Computed values

compound & symmetry & system & functional & remark & result \\
\hline
Zn2SnGeAs4 & I-4 & Si substituting for Sn, 1 in 5 & HSE06 & - & energy of substitution -0.01 eV \\
CrSi2-type niobium digermanide & - & Nb-site W (WNb), substituted fraction x = 1/9 & LDA & doubtful: it includes the strain energy of another functional's geometry & energy of substitution 1.36 eV \\
Mn2Rh3Sb & P-3m1 & (10-10) surface, 3.8 Å film & r2SCAN & - & magnetic moment per atom 1.63 μB/atom \\
Sc3IrO & Cmcm & neutral O vacancy, 30-atom cell & HSE06 & - & density of states N(E) averaged over approximately EF ± 0.4 eV 0.555 states/eV per atom \\
MgNi4Sb & F-43m & - & LDA & - & density of states N(E) averaged over approximately EF ± 0.4 eV 1.017 states/eV per atom \\
PdAu3 & P6_3/mmc & - & r2SCAN & - & cell volume per atom 16.9 Å^3/atom \\
Sr4CaO5 (110) & I4/m & 22.6 Å thin film & r2SCAN+D4 & - & surface energy per unit area 1.09 J m⁻² \\
Na2GeHfSe4 & P2/m & neutral Na monovacancy (VNa) (site 2 of 2), 32-atom supercell, elemental reference states & PET-OMAD-S (machine-learned potential) & - & defect formation enthalpy ΔHf 1.67 eV \\
TiNbCo6 & Fm-3m & neutral H interstitial, 32-atom cell & r2SCAN & - & max. displacement of host atoms 0.022 Å \\
Ta6VFe (100) & I4/mmm & 8.9 Å thin film & r2SCAN & - & surface energy per unit area 2.64 J m⁻² \\
BaRu2Ge2 (100) & Fddd & 11.0 Å thin film & PBEsol & - & vacuum work function 3.81 eV \\
Si2GeSn & Imm2 & neutral Si monovacancy (VSi) (next to 1 Ge, 1 Si and 2 Sn), 32-atom supercell, elemental reference states & LDA & doubtful: it includes the strain energy of another functional's geometry & defect formation enthalpy ΔHf 1.54 eV \\
Y3Al2 & P4/mbm & neutral H interstitial (H_{i}), supercell size: 30 atoms & r2SCAN+SOC & - & density of states N(E) averaged over approximately EF ± 0.4 eV 0.985 states/eV per atom \\
Y4InSe3 & I4/mmm & - & PET-MAD-S 1.6 (machine-learned potential) & - & isotropic shear modulus μ (Hill approximation) 35.15 GPa; isotropic Young's modulus in the Voigt–Reuss–Hill (VRH) scheme 90.79 GPa; stiffness matrix element C11 165.6 GPa; stiffness matrix element C12 26.96 GPa; stiffness matrix element C13 26.32 GPa; stiffness matrix element C33 162.9 GPa \\
TaWMoSi6 & I4mm & neutral Si monovacancy (VSi) (next to 1 Mo, 5 Si and 4 W), supercell size: 36 atoms & r2SCAN & - & density of states N(E) averaged over approximately EF ± 0.4 eV 0.295 states/eV per atom \\
Fe2Ge & P-62m & Fe-site Al (AlFe) (12-fold site), substituted fraction x = 1/18 & r2SCAN+rVV10 & doubtful: the cells may differ in a second way, such as a distortion that only some of them made, so their differences needn't come from the stated change & density of states N(E) averaged over approximately EF ± 0.4 eV 0.554 states/eV per atom; electron spin polarization in an energy window around EF -39.83 %; cell spin magnetic moment 36.95 μ_B; maximum local spin moment 2.713 μ_B \\
Ru5Ni2 & R-3m & - & PET-OMat-S (machine-learned potential) & - & compression modulus 254 GPa \\
V2MoAu & P4/mmm & Au-site Hg (Hg_{Au}), substituted fraction x = 1/8 & PBEsol & - & density of states N(E) averaged over approximately EF ± 0.4 eV 1.055 states/eV per atom \\
IrNiSe4 & C2/m & nanosheet, 2L & rVV10 & - & density of states N(E) averaged over approximately EF ± 0.2 eV 0.656 states/eV per atom \\
zinc nitride & Ia-3 & N-site As (AsN) (site 2 of 2), substituted fraction x = 1/16 & r2SCAN+D3(BJ)-ATM & - & calculated occupied-unoccupied gap 0.000 eV \\
In4AlPAs4 & I-4m2 & - & PET-MAD-S 1.6 (machine-learned potential) & - & lowest optical phonon frequency at Γ (imaginary shown as negative) 46.78 cm-1 \\
Ti3Se2 & I4/mmm & - & r2SCAN & - & density of states N(E) averaged over approximately EF ± 0.4 eV 0.552 states/eV per atom \\
B4AlSbP2As2 & Imm2 & - & PET-MAD-S 1.6 (machine-learned potential) & - & transverse elastic wave velocity in the polycrystal 4.484 km s⁻¹; Debye temperature from elastic constants 597.1 K \\
AlB3N4 & R3m & - & r2SCAN & - & cell volume per atom 7.0 Å^3/atom \\